Calculated properties

According to OFR2, Ni3In2Bi [P6/mmm] (+2.25% biaxial strain in the (0001) plane, other dimensions held) has a DOS within ~0.2 eV of EF of 0.757 states/eV per atom, a ΔE vs. the undeformed cell of 14.11 meV/atom and a ⟨σ∥⟩ (tension positive) of 5.470 GPa.

According to PET-OMat-S (machine-learned potential), Ni2CoTaSi5 [Imm2, no. 44] has an isotropic shear modulus μ (Hill approximation) of 54.34 GPa, a VRH Young's modulus of 146.2 GPa, a νH of 0.345, a vL (polycrystal) of 5.902 km s⁻¹, an aggregate shear-wave velocity VS of 2.867 km s⁻¹ and a θD^el of 399.0 K.

According to PET-OMat-S (machine-learned potential), Au4TeSeS6 [P1, no. 1] (remark: doubtful: it relaxed to a cell whose proportions differ from the given one's by over 8%; without LO-TO splitting) has an ω_max(Γ) of 374 cm^-1.

According to DFT-r2SCAN, SnAlAuSe4 [I-4, no. 82] has a V/N of 26.9 Å³/atom.

At the DFT-r2SCAN level, CdMgSTe [R3m, no. 160] shows a conduction-band effective mass of 0.19 m_0.

At the DFT-HSE06 level, Sc2FeAlC [P4/mmm] (at 9 GPa) shows a DOS within ~0.2 eV of EF of 0.302 states/eV per atom.

At the DFT-PBEsol level, Al4SnFe5 [P4/mmm, no. 123] (on the lattice of Fe5GaAl4) shows an average nearest-neighbor distance of 2.453 Å and a mean distance between the tin site and the 8 closest atoms of 2.562 Å.

At the HSEsol level, C8H6N2O2Te4 [P-1, no. 2] (+2% biaxial strain in the (010) plane, other dimensions held) (remark: doubtful: the k-mesh, or the interpolation on it, may be too coarse) shows a calculated Eg (direct) of 0.363 eV.

According to PET-OMAD-S (machine-learned potential), Al2Te3 (dialuminum tritelluride) [I41md, no. 109] has a bulk modulus K of 17 GPa.

According to mBJ, MgHg2Zn3Se6 [Cm] has a conduction-band effective mass of 0.18 m_0.

At the DFT-r2SCAN level, Ta2BaSe2S4 [Cm, no. 8] (at 1 GPa) shows a conduction-band effective mass of 1.14 m_0.

According to DFT-PBEsol, Co4IrRu [C2/m, no. 12] has a lattice parameter along the a axis of 8.347 Å, a b-axis lattice constant of 4.486 Å, a lattice parameter c of 4.959 Å, a crystal density of 11.56 g/cm³, an average nearest-neighbor distance of 2.439 Å and an angle β between the conventional lattice vectors a and c of 125.1 degrees.